DFT results

Calculations on B on Si's site with added H near the interface of HfO2/SiO2 on Si0.75Ge0.25(001) strained to Si (3.1 Å into the Si0.75Ge0.25 from interface 1, the upper (001) face of Si0.75Ge0.25 against SiO2) with TASK (remark: one site in one model; the same calculation in HSE06 missed its lab check) yield a 0/-1 trap level above the Si$_{0.75}$Ge$_{0.25}$ valence band edge of 0.84 eV.
With HSE06 hybrid DFT, we obtain for an O dangling bond (backed by one Si) near the interface of SiO2 on Si0.75Ge0.25(110) strained to Si (5.8 Å into the amorphous SiO2 from interface 1) (remark: one site in one model; one charge is only metastable; this method missed its lab check) a 0/-1 trap level above the Si$_{0.75}$Ge$_{0.25}$ valence band edge of -0.70 eV, a distance below the Si$_{0.75}$Ge$_{0.25}$ CBM of the Fermi level at which charge states 0 and -1 have equal formation energy of 1.59 eV, a defect level (0/-1) above E$_{V}$ of a-SiO$_{2}$ of 3.12 eV and a CTL (0/-1) depth below the a-SiO$_{2}$ CBM of 4.35 eV.